Calculated properties

Task: estimate the r²SCAN result for rhombohedral AgLa2C (R-3m, rhombohedral).
Answer: density of states within about 0.2 eV of the Fermi energy 0.756 states/eV per atom, mean Fermi velocity ⟨vF⟩ 3.073 10⁵ m/s, direction-averaged ωp 3.022 eV, in-plane Drude plasma frequency 3.499 eV, Drude ħω_p (c-axis component) 1.704 eV and ρ0λ averaged over transport directions 19.73 10⁻¹⁶ Ω m²

Q: What does r2SCAN+rVV10 give for IrGe (P4/nmm)?
A: The density of states within about 0.2 eV of the Fermi energy is 0.677 states/eV per atom and the mean Fermi velocity ⟨vF⟩ is 4.762 10⁵ m/s.

Q: What does r2SCAN+SOC give for B11 TiAu (P4/nmm)?
A: The density of states within about 0.2 eV of the Fermi energy is 0.499 states/eV per atom.

Task: estimate the r2SCAN+SOC result for cubic GaCo2Ru (Fm-3m, cubic) (at the lattice parameters of FeCo2Ga).
Answer: density of states within about 0.2 eV of the Fermi energy 0.349 states/eV per atom, maximum atom-resolved spin moment 1.615 μ_B and maximum absolute m_orb over all atomic sites 0.048 μ_B

Q: What does LDA (VWN)+SOC give for cubic ZnSr2Mg (Fm-3m, cubic)?
A: The density of states within about 0.2 eV of the Fermi energy is 0.712 states/eV per atom and the mean Fermi velocity ⟨vF⟩ is 4.449 10⁵ m/s.

Q: What does LDA (VWN) give for tetragonal Sn2ZrTiP2 (P4mm, tetragonal)?
A: The density of states within about 0.2 eV of the Fermi energy is 0.512 states/eV per atom.

Q: What does GGA-PBEsol give for full-Heusler AlNi2Mn?
A: The density of states within about 0.2 eV of the Fermi energy is 0.671 states/eV per atom, the mean Fermi velocity ⟨vF⟩ is 4.211 10⁵ m/s, the spin polarisation of the electronic states near the Fermi level is -32.25 % and the maximum atom-resolved spin moment is 3.250 μ_B.

Task: estimate the optB88-vdW result for rhombohedral Ni3Al2As (R-3m, rhombohedral) (at the lattice parameters of Mg2Ni3As) (remark: doubtful: the average over energy may be far from the value at the Fermi level itself, and can even change the other way).
Answer: density of states within about 0.2 eV of the Fermi energy 0.557 states/eV per atom

Task: estimate the r2SCAN+rVV10 result for Ti2WPt (Fm-3m) (remark: doubtful).
Answer: density of states within about 0.2 eV of the Fermi energy 0.235 states/eV per atom

Task: estimate the r2SCAN+D3(BJ)-ATM result for tetragonal GaAl2Zr (I4/mmm, tetragonal).
Answer: density of states within about 0.2 eV of the Fermi energy 0.285 states/eV per atom and mean Fermi velocity ⟨vF⟩ 7.296 10⁵ m/s

Q: What does TPSS give for tetragonal ZnAuZr2 (P4/mmm, tetragonal)?
A: The density of states within about 0.2 eV of the Fermi energy is 0.961 states/eV per atom and the mean Fermi velocity ⟨vF⟩ is 3.422 10⁵ m/s.

Q: What does r2SCAN+rVV10 give for rhombohedral AlZr2N (R-3m, rhombohedral) (at the lattice parameters of Zr2InN)?
A: The density of states within about 0.2 eV of the Fermi energy is 0.391 states/eV per atom and the mean Fermi velocity ⟨vF⟩ is 4.573 10⁵ m/s.

Q: What does BLYP give for BaMgCd (P-6m2) (remark: doubtful: it relaxed to a cell whose proportions differ from the given one's by over 8%)?
A: The density of states within about 0.2 eV of the Fermi energy is 0.909 states/eV per atom and the mean Fermi velocity ⟨vF⟩ is 4.300 10⁵ m/s.

Q: What does vdW-DF-cx give for hexagonal PdRuNb (P6_3/mmc, hexagonal)?
A: The density of states within about 0.2 eV of the Fermi energy is 0.723 states/eV per atom.

Q: What does GGA-PBEsol give for ZrRuAuZn (I-4m2)?
A: The density of states within about 0.2 eV of the Fermi energy is 0.412 states/eV per atom, the mean Fermi velocity ⟨vF⟩ is 5.443 10⁵ m/s, the arithmetic mean of the Voigt and Reuss shear moduli is 55.77 GPa, the isotropic Young's modulus in the Voigt–Reuss–Hill (VRH) scheme is 151.6 GPa, the elastic stiffness constant C11 is 211.0 GPa and the elastic stiffness constant C12 is 165.2 GPa.

Q: What does HSE give for LaCd2 (P6/mmm)?
A: The density of states within about 0.2 eV of the Fermi energy is 0.526 states/eV per atom and the mean Fermi velocity ⟨vF⟩ is 6.377 10⁵ m/s.

Q: What does HSE give for Hf3TiC2N2 (P4/mmm)?
A: The density of states within about 0.2 eV of the Fermi energy is 0.206 states/eV per atom.

Task: estimate the r²SCAN result for rhombohedral AgNi2Co (R-3m, rhombohedral).
Answer: density of states within about 0.2 eV of the Fermi energy 0.984 states/eV per atom, mean Fermi velocity ⟨vF⟩ 3.665 10⁵ m/s, spin polarisation of the electronic states near the Fermi level -71.22 % and maximum atom-resolved spin moment 2.044 μ_B

Task: estimate the HSE result for monoclinic Al5Ta (Cm, monoclinic).
Answer: density of states within about 0.2 eV of the Fermi energy 0.298 states/eV per atom

Q: What does GGA-PBEsol give for CuGeAsTe (R3m)?
A: The density of states within about 0.2 eV of the Fermi energy is 0.287 states/eV per atom, the mean Fermi velocity ⟨vF⟩ is 4.595 10⁵ m/s, the arithmetic mean of the Voigt and Reuss shear moduli is 18.76 GPa, the isotropic Young's modulus in the Voigt–Reuss–Hill (VRH) scheme is 51.31 GPa, the elastic stiffness constant C11 is 86.08 GPa and the elastic stiffness constant C12 is 61.39 GPa.

Task: estimate the HSE result for cubic PbAuCs2F6 (Fm-3m, cubic).
Answer: density of states within about 0.2 eV of the Fermi energy 0.124 states/eV per atom, elastic stiffness constant C11 6.41 GPa, elastic stiffness constant C12 71.75 GPa and elastic stiffness constant C44 11.55 GPa

Q: What does HSE give for rhombohedral CuK2RbCsAs2 (R3m, rhombohedral)?
A: The density of states within about 0.2 eV of the Fermi energy is 0.335 states/eV per atom, the spin polarisation of the electronic states near the Fermi level is -99.99 % and the maximum atom-resolved spin moment is 0.206 μ_B.

Q: What does M06-SX give for cubic SnGaAu (F-43m, cubic)?
A: The density of states within about 0.2 eV of the Fermi energy is 0.293 states/eV per atom and the mean Fermi velocity ⟨vF⟩ is 13.02 10⁵ m/s.

Task: estimate the TPSS result for orthorhombic AlLa2Si (Amm2, orthorhombic).
Answer: density of states within about 0.2 eV of the Fermi energy 0.960 states/eV per atom and mean Fermi velocity ⟨vF⟩ 2.497 10⁵ m/s

Task: estimate the rev-vdW-DF2 result for orthorhombic VW3CN (Imm2, orthorhombic) (ε_biax = +1.5% in the (010) plane).
Answer: density of states within about 0.2 eV of the Fermi energy 0.419 states/eV per atom

Task: estimate the LAK result for cubic RuNa2Br6 (Fm-3m, cubic).
Answer: density of states within about 0.2 eV of the Fermi energy 0.571 states/eV per atom, spin polarisation of the electronic states near the Fermi level -100 % and maximum atom-resolved spin moment 1.474 μ_B

Task: estimate the r²SCAN result for tetragonal Ru2LaSiAs (I4mm, tetragonal) (ε_biax = -1% in the (001) plane).
Answer: density of states within about 0.2 eV of the Fermi energy 0.442 states/eV per atom, strain energy 3.645 meV/atom and mean biaxial stress (tension positive) -3.145 GPa

Q: What does TM give for tetragonal SnInAu2 (I-4m2, tetragonal)?
A: The density of states within about 0.2 eV of the Fermi energy is 0.361 states/eV per atom and the mean Fermi velocity ⟨vF⟩ is 10.37 10⁵ m/s.

Task: estimate the GGA-PBEsol result for HfMoN (P4/nmm).
Answer: density of states within about 0.2 eV of the Fermi energy 0.404 states/eV per atom, arithmetic mean of the Voigt and Reuss shear moduli 152.8 GPa, isotropic Young's modulus in the Voigt–Reuss–Hill (VRH) scheme 386.1 GPa, elastic stiffness constant C11 493.2 GPa, elastic stiffness constant C12 157.1 GPa and elastic stiffness constant C13 165.4 GPa

Q: What does SG4 give for rhombohedral AlGa3P2Sb2 (R3m, rhombohedral) (at the lattice parameters of Ga3AlP2As2)?
A: The density of states within about 0.2 eV of the Fermi energy is 0.097 states/eV per atom.

Q: What does rev-vdW-DF2 give for trigonal In3TeIS (P3m1, trigonal) (at the lattice parameters of In3TeSeS) (remark: doubtful)?
A: The density of states within about 0.2 eV of the Fermi energy is 0.441 states/eV per atom.

Q: What does GGA-PBEsol give for trigonal Ga2InN2As (P3m1, trigonal)?
A: The density of states within about 0.2 eV of the Fermi energy is 0.105 states/eV per atom, the arithmetic mean of the Voigt and Reuss shear moduli is 42.69 GPa, the isotropic Young's modulus in the Voigt–Reuss–Hill (VRH) scheme is 113.3 GPa, the elastic stiffness constant C11 is 171.7 GPa, the elastic stiffness constant C12 is 79.86 GPa and the elastic stiffness constant C13 is 64.98 GPa.